Simulation summary

According to r2SCAN+rVV10, tetragonal Al4 Co5 Fe2 Mn1 [I4/mmm] has a magnetization M of 1.2 μ_B/atom. According to r2SCANh, rhombohedral F6 Na1 Ru1 [R-3] ((0001) plane strained biaxially by +1%) has a magnetization M of 0.4 μ_B/atom. According to DFT (LDA), tetragonal Mg1 Ni1 O2 [I4₁/amd] ((001) plane strained biaxially by +2%) (remark: not the ground state) has a magnetization M of 0.2 μ_B/atom. At the N12 level, tetragonal Ca1 Ir1 Mn1 Si2 [I-4m2] shows a magnetization M of 0.5 μ_B/atom. At the PBEsol+SOC level, magnesiocoulsonite (MgV₂O₄) ([001] axis strained uniaxially by -0.8%) (remark: not the ground state) shows a magnetization M of 0.6 μ_B/atom. At the optPBE-vdW level, monoclinic Co1 Sn1 [P2₁/m] (constrained to the AuSn lattice) shows a magnetization M of 0.7 μ_B/atom. According to DFT-r2SCAN, monoclinic Eu4 Pd1 Pt1 [C2/m] has a magnetization M of 4.7 μ_B/atom. At the r2SCAN+rVV10 level, orthorhombic Al2 Co2 Ge1 Si1 [Imma] shows a magnetization M of 0.2 μ_B/atom. At the WC level, orthorhombic Co1 Fe2 [Cmmm] shows a magnetization M of 2.3 μ_B/atom. According to MS-PBEl, tetragonal Ge1 O4 V1 [I-4] ([001] axis strained uniaxially by -3%) has a magnetization M of 0.2 μ_B/atom. According to r2SCAN+rVV10, monoclinic Hg1 Mn1 O2 Se2 Sr2 [Cm] has a magnetization M of 0.0 μ_B/atom. At the DFT-PBEsol level, hcp Ni shows a magnetization M of 0.7 μ_B/atom. In the lab, Ni (Fm-3m) shows a saturation moment per atom of 0.6 μB (bulk value). According to DFT-PBEsol, tetragonal Ag3 Eu1 Ga1 [I4mm] has a magnetization M of 1.4 μ_B/atom. At the PBEsol+SOC level, orthorhombic Fe1 Pd2 Pt1 [Fmmm] shows a magnetization M of 1.0 μ_B/atom. At the AM05 level, MnPt5 [P2/m] shows a magnetization M of 0.8 μ_B/atom. According to DFT-PBEsol, trigonal Mo1 S3 Te1 Zr1 [P3m1] has a magnetization M of 0.0 μ_B/atom.